According to DFT-HSE06, ScSnGeSbSeS4 (space group P3m1, no. 156) (remark: doubtful: it includes the strain energy of another functional's geometry) has an alloy formation enthalpy from the P3m1 parent compounds ScSnGeSbSe5 and ScSnGeSbS5 of 28.90 meV/atom.